Simulation summary

ωB97M-V/SMD//B3LYP-D4 predicts that rupture of the Mo–O bond of MoO$_2$(OH)-OMoO$_2$OH (a molecular model of MoO$_3$) on attack by acetic acid in water (3 additional explicit waters, etchant concentration 1 mol/L, via initial coordination of the entering group to the metal) (remark: this method missed its lab check; includes the metal's uptake of water; the metal may hold too few waters; forms with a further bridge, which can be much lower, were left out) has an INT3 ΔE$_{el}$ vs. isolated reactants (bond intact, new non-water group bound to the metal) of -66.9 kJ mol⁻¹ and an electronic energy of the product complex relative to the isolated reactants of -60.9 kJ mol⁻¹. ωB97M-V/SMD//B3LYP-D4 predicts that the aqueous cleavage of the Si-N bond of Si(OSiH3)(NH2)2-NHSiH3 (a cluster model of silicon oxynitride) by H2F3⁻ (3 further explicit waters, etchant at 1 mol/L, associative path) (remark: this method missed its lab check) has an electronic energy change from the isolated reactants to intermediate 3 (adduct) of -185.4 kJ mol⁻¹, an electronic energy of the 4th TS (H is transferred) minus the sum of the electronic energies of the isolated reactants of -137.0 kJ mol⁻¹, an electronic energy ΔE of the fourth reaction intermediate (adduct) referenced to infinitely separated reactants of -147.2 kJ mol⁻¹, a TS5 (H transfer) ΔE$_{el}$ vs. infinitely separated reactants of -130.0 kJ mol⁻¹, an electronic energy of the fifth intermediate (adduct) relative to the separated reactants of -151.6 kJ mol⁻¹ and an electronic energy of transition state 6 with respect to the isolated reactants, Si-N cleavage of -125.3 kJ mol⁻¹. ωB97M-V/SMD//B3LYP-D4 predicts that the aqueous-phase attack of the HF$_2$⁻ ion that cleaves the Si–N bond of SiF$_3$-NHSiH$_3$ (a cluster representing silicon nitride) (explicit solvation by 4 further H2O, 1 mol dm⁻³ etchant, by an associative mechanism) (remark: this method missed its lab check) has an electronic energy change from the isolated reactants to intermediate 3 (adduct) of -131.8 kJ mol⁻¹, an electronic energy of the fourth transition state relative to the separated reactants (Si-N breaks and H transfer) of -84.5 kJ/mol and an electronic energy of the product complex relative to the isolated reactants of -151.9 kJ mol⁻¹. ωB97M-V/SMD//B3LYP-D4 predicts that the HF-induced splitting of the Si–N bond in a water-solvated silicon nitride cluster (Si(NH$_2$)$_2$(OH)-NHSiH$_3$) (explicit solvation by 2 further H2O, 1 mol dm⁻³ etchant, by an associative mechanism) (remark: this method missed its lab check) has an electronic energy change from the isolated reactants to intermediate 3 (adduct) of -118.1 kJ mol⁻¹, an electronic energy of the fourth transition state relative to the separated reactants (Si-F forms) of -75.8 kJ/mol, an electronic energy ΔE of the fourth reaction intermediate (adduct) referenced to infinitely separated reactants of -138.9 kJ mol⁻¹, a TS5 (H transfer) ΔE$_{el}$ vs. infinitely separated reactants of -94.2 kJ mol⁻¹, an electronic energy of the fifth intermediate (adduct) relative to the separated reactants of -94.7 kJ mol⁻¹ and an electronic energy of the sixth transition state relative to the separated reactants (H transfer) of -88.2 kJ/mol. ωB97M-V/SMD//B3LYP-D4 predicts that the Si–O scission in SiF$_3$–OAl(OH)$_3$⁻ by HF$_2$⁻ in aqueous solution (cluster model for Al-bearing silicate) (explicit solvation by 3 further H2O, 1 mol dm⁻³ etchant, by an associative mechanism) (remark: this method missed its lab check; continuum solvation is poor at so high a charge; includes the metal's uptake of water; the metal may hold too few waters; forms with a further bridge, which can be much lower, were left out) has an electronic energy change from the isolated reactants to intermediate 3 (adduct) of -82.0 kJ mol⁻¹, an electronic energy of the fourth transition state (Si–O bond breaking) with respect to the isolated reactants of -56.1 kJ mol⁻¹ and an electronic energy of the product complex relative to the isolated reactants of -108.0 kJ mol⁻¹. ωB97M-V/SMD//B3LYP-D4 gives Si–N bond scission by aqueous HF/H$_3$PO$_4$ in the SiN_x model cluster Si(NHSiH$_3$)(NH$_2$)$_2$-NHSiH$_3$ (3 extra explicit H2O, [preassociated etchant] = 1 M, associative mechanism) (remark: this method missed its lab check) an electronic energy change from the isolated reactants to intermediate 3 (adduct) of -182.1 kJ mol⁻¹, an electronic energy of the fourth transition state (Si–N bond breaking) with respect to the isolated reactants of -156.8 kJ mol⁻¹ and an electronic energy of the product complex relative to the isolated reactants of -189.0 kJ mol⁻¹. ωB97M-V/SMD//B3LYP-D4 gives the aqueous cleavage of the Si-N bond of Si(NH2)(OH)2-N(SiH3)2 (a cluster model of silicon nitride) by HO2⁻ (keeping its O-O bond) (3 further explicit waters, etchant at 1 mol/L, associative path) (remark: this method missed its lab check) an electronic energy change from the isolated reactants to intermediate 3 (adduct) of -86.2 kJ mol⁻¹, an electronic energy of the 4th TS (H is transferred) minus the sum of the electronic energies of the isolated reactants of -39.2 kJ mol⁻¹, an electronic energy ΔE of the fourth reaction intermediate (adduct) referenced to infinitely separated reactants of -42.2 kJ mol⁻¹, an electronic energy of the fifth saddle point (breaking of the silicon–nitrogen bond) measured from the separated-reactant limit of -40.1 kJ mol⁻¹ and an electronic energy of the product complex relative to the isolated reactants of -111.4 kJ mol⁻¹. ωB97M-V/SMD//B3LYP-D4 predicts that the aqueous cleavage of the Si-O bond of SiF-O at a corner of the prism Si6O9, on the edge between its two triangles, whose other corners bear H (a cluster model of SiO2) by H3PO4 (3 further explicit waters, etchant at 1 mol/L, associative path) (remark: this method missed its lab check) has an electronic energy change from the isolated reactants to intermediate 3 (adduct) of -14.1 kJ mol⁻¹ and an electronic energy of the product complex relative to the isolated reactants of -33.0 kJ mol⁻¹. ωB97M-V/SMD//B3LYP-D4 gives H$_3$PO$_4$-assisted hydrolysis of the Si–N bond in the SiCN cluster model SiF$_3$-N(CH$_3$)$_2$ in aqueous solution (explicit solvation by 3 further H2O, 1 mol dm⁻³ etchant, by an associative mechanism) (remark: this method missed its lab check) an electronic energy change from the isolated reactants to intermediate 3 (adduct) of -126.9 kJ mol⁻¹ and an electronic energy of the product complex relative to the isolated reactants of -173.3 kJ mol⁻¹.